Calculated properties

compound, symmetry, functional, result, observed
Au2Ge, "I41/amd, No. 141", r²SCAN, density 13.15 g/cc; average nearest-neighbor distance around Ge (CN = 16) 3.263 angstrom, -
BaMoAs2O8, "C2/m, No. 12", GGA-PBEsol, density 4.699 g/cc; average nearest-neighbor distance 1.818 angstrom; cell length a 8.365 angstrom; lattice parameter b 5.563 angstrom; lattice constant c 7.783 angstrom; conventional unit cell angle β 94.09 deg, -
D03 Fe3Ni, -, GGA-PBEsol, density 8.464 g/cc; average nearest-neighbor distance 2.434 angstrom; cell length a 5.620 angstrom; average nearest-neighbor distance around Fe (CN = 8) 2.434 angstrom; average nearest-neighbor distance around Ni (CN = 8) 2.434 angstrom, -
Zr4CN3, "Pm-3m, No. 221", GGA-PBEsol, density 7.223 g/cc; average nearest-neighbor distance 2.292 angstrom; cell length a 4.584 angstrom; average nearest-neighbor distance around N (CN = 6) 2.292 angstrom; average nearest-neighbor distance around C (CN = 6) 2.292 angstrom, -
SeS3, "Im-3m, No. 229", DFT-LDA, density 4.170 g/cc; average nearest-neighbor distance 2.593 angstrom; cell length a 5.186 angstrom; average nearest-neighbor distance around S (CN = 6) 2.593 angstrom; average nearest-neighbor distance around Se (CN = 6) 2.593 angstrom, SeS3 (phase not stated): density 2.44 g/cm³
akimotoite (MgSiO3), R-3, GGA-PBE, density 3.686 g/cc; average nearest-neighbor distance 1.829 angstrom; cell length a 4.782 angstrom; lattice constant c 13.70 angstrom; average nearest-neighbor distance around Si (CN = 6) 1.815 angstrom, "density 3.8 g/cm³ (akimotoite), a = 4.728, c = 13.559 Å (ilmenite type)"
Be2Si2As3P, Pm, GGA-PBEsol, density 3.760 g/cc; average nearest-neighbor distance 2.239 angstrom; cell length a 6.418 angstrom; lattice parameter b 3.730 angstrom; lattice constant c 6.462 angstrom; conventional unit cell angle β 109.6 deg, -
CoRuSi4, P4/mmm, GGA-PBEsol, density 5.559 g/cc; average nearest-neighbor distance 2.316 angstrom; average nearest-neighbor distance around Co (CN = 8) 2.288 angstrom; average nearest-neighbor distance around Ru (CN = 8) 2.457 angstrom, -
Ca3Hg3As2P, "P-62m, No. 189", GGA-PBEsol, density 7.250 g/cc; average nearest-neighbor distance 2.890 angstrom; cell length a 7.543 angstrom; lattice constant c 4.196 angstrom; average nearest-neighbor distance around As (CN = 9) 3.041 angstrom; average nearest-neighbor distance around P (CN = 9) 2.881 angstrom, -
ScAlN2, "Cm, No. 8", GGA-PBEsol, density 3.514 g/cc; average nearest-neighbor distance 1.940 angstrom; cell length a 5.935 angstrom; lattice parameter b 10.25 angstrom; lattice constant c 4.660 angstrom; conventional unit cell angle β 90.05 deg, -
InGaAl4N6, "R3, No. 146", GGA-PBE, density 4.482 g/cc; average nearest-neighbor distance 1.928 angstrom; cell length a 5.569 angstrom; lattice constant c 15.58 angstrom; average nearest-neighbor distance around Ga (CN = 4) 1.962 angstrom; average nearest-neighbor distance around In (CN = 4) 2.136 angstrom, -
Zn4SO3, P3m1, GGA-PBEsol, density 5.278 g/cc; average nearest-neighbor distance 2.008 angstrom; cell length a 3.367 angstrom; lattice constant c 10.94 angstrom; average nearest-neighbor distance around O (CN = 4) 2.007 angstrom; average nearest-neighbor distance around S (CN = 4) 2.246 angstrom, -
Zn5HgS4Se2, Cm, GGA-PBEsol, density 5.324 g/cc; average nearest-neighbor distance 2.356 angstrom; cell length a 6.772 angstrom; lattice parameter b 11.73 angstrom; lattice constant c 6.777 angstrom; conventional unit cell angle β 109.4 deg, -
Sc2PBr2Cl, "Pmmm, No. 47", GGA-PBE, density 3.529 g/cc; average nearest-neighbor distance 2.617 angstrom; cell length a 5.172 angstrom; lattice parameter b 5.357 angstrom; lattice constant c 5.369 angstrom; average nearest-neighbor distance around Br (CN = 2) 2.632 angstrom, -
FePd2Co3Ni3, "P31m, No. 157", GGA-PBEsol, density 9.880 g/cc; average nearest-neighbor distance 2.459 angstrom; cell length a 4.423 angstrom; lattice constant c 6.166 angstrom; average nearest-neighbor distance around Fe (CN = 12) 2.561 angstrom; average nearest-neighbor distance around Pd (CN = 12) 2.570 angstrom, -
Y2AlGaO6, R3, GGA-PBEsol, density 5.833 g/cc; average nearest-neighbor distance 1.964 angstrom; cell length a 5.329 angstrom; lattice constant c 12.87 angstrom; average nearest-neighbor distance around Y (CN = 6) 2.346 angstrom, -
Ti2TaNbO8, Pm, GGA-PBEsol, density 6.227 g/cc; average nearest-neighbor distance 1.968 angstrom; cell length a 4.727 angstrom; lattice parameter b 2.962 angstrom; lattice constant c 9.476 angstrom; conventional unit cell angle β 90.04 deg, -
SnGe4C5, F222, r²SCAN, density 6.128 g/cc; average nearest-neighbor distance 2.006 angstrom; average nearest-neighbor distance around Ge (CN = 4) 1.994 angstrom, -
KRbSr2Cl6, Cmmm, r²SCAN, density 2.535 g/cc; average nearest-neighbor distance 2.957 angstrom; cell length a 10.86 angstrom; lattice parameter b 10.87 angstrom; lattice constant c 5.688 angstrom; average nearest-neighbor distance around Rb (CN = 8) 3.614 angstrom, -
SnSi2Ge3, "Cmc21, No. 36", GGA-PBE, density 4.494 g/cc; average nearest-neighbor distance 2.462 angstrom; cell length a 12.23 angstrom; lattice parameter b 7.066 angstrom; lattice constant c 6.720 angstrom; average nearest-neighbor distance around Si (CN = 4) 2.429 angstrom, -
Pd3PtGe4, "Pm, No. 6", GGA-PBEsol, density 10.50 g/cc; average nearest-neighbor distance 2.484 angstrom; cell length a 5.719 angstrom; lattice parameter b 3.613 angstrom; lattice constant c 6.164 angstrom; conventional unit cell angle β 90.02 deg, -
KLiTaNbO6, R3, GGA-PBE, density 5.350 g/cc; average nearest-neighbor distance 2.009 angstrom; cell length a 5.628 angstrom; lattice constant c 14.12 angstrom; average nearest-neighbor distance around Nb (CN = 3) 1.918 angstrom; average nearest-neighbor distance around Ta (CN = 3) 1.899 angstrom, -
AlNi, P4/mmm, GGA-PBEsol, density 6.068 g/cc; average nearest-neighbor distance 2.479 angstrom; average nearest-neighbor distance around Al (CN = 12) 2.604 angstrom; average nearest-neighbor distance around Ni (CN = 12) 2.604 angstrom, AlNi (Pm-3m): density 6.05 g/cm³
TaVNbWO8, "Imm2, No. 44", GGA-PBEsol, density 8.059 g/cc; average nearest-neighbor distance 1.947 angstrom; cell length a 6.686 angstrom; lattice parameter b 6.775 angstrom; lattice constant c 5.792 angstrom; average nearest-neighbor distance around Ta (CN = 6) 2.039 angstrom, -
HfZrTi2O8, P-1, GGA-PBEsol, density 5.975 g/cc; average nearest-neighbor distance 1.968 angstrom; cell length a 4.738 angstrom; lattice parameter b 5.603 angstrom; lattice constant c 5.619 angstrom; average nearest-neighbor distance around Ti (CN = 6) 1.972 angstrom, -
BiSc3Se2Te4, "Pm, No. 6", GGA-PBE, density 5.323 g/cc; average nearest-neighbor distance 2.800 angstrom; cell length a 7.189 angstrom; lattice parameter b 4.142 angstrom; lattice constant c 10.84 angstrom; conventional unit cell angle β 101.8 deg, -
In3GaN4, "P-43m, No. 215", GGA-PBE, density 6.571 g/cc; average nearest-neighbor distance 2.066 angstrom; cell length a 4.916 angstrom; average nearest-neighbor distance around Ga (CN = 4) 2.001 angstrom; average nearest-neighbor distance around In (CN = 4) 2.175 angstrom, -
Al3In2GaP3As3, "Cm, No. 8", GGA-PBEsol, density 4.174 g/cc; average nearest-neighbor distance 2.414 angstrom; cell length a 6.987 angstrom; lattice parameter b 12.11 angstrom; lattice constant c 6.964 angstrom; conventional unit cell angle β 109.5 deg, -
In2Ga3AlAsP5, Cm, GGA-PBEsol, density 4.339 g/cc; average nearest-neighbor distance 2.398 angstrom; cell length a 14.76 angstrom; lattice parameter b 3.953 angstrom; lattice constant c 9.487 angstrom; conventional unit cell angle β 105.8 deg, -
ZnInAlO4, Imma, r²SCAN, density 5.797 g/cc; average nearest-neighbor distance 1.971 angstrom; cell length a 5.907 angstrom; lattice parameter b 6.127 angstrom; lattice constant c 8.585 angstrom; average nearest-neighbor distance around Zn (CN = 4) 2.015 angstrom, -
ilmenite-type LiTaO3, R-3, GGA-PBEsol, density 7.036 g/cc; average nearest-neighbor distance 1.959 angstrom; cell length a 5.209 angstrom; lattice constant c 14.21 angstrom; average nearest-neighbor distance around Ta (CN = 6) 2.001 angstrom, "LiTaO3 (trigonal, R3c): density 7.454 g/cm³ (298 K, X-ray density)"
InGaAl2Sb4, "I-42m, No. 121", GGA-PBEsol, density 4.967 g/cc; average nearest-neighbor distance 2.674 angstrom; cell length a 6.247 angstrom; lattice constant c 12.43 angstrom; average nearest-neighbor distance around Ga (CN = 4) 2.646 angstrom; average nearest-neighbor distance around In (CN = 4) 2.808 angstrom, -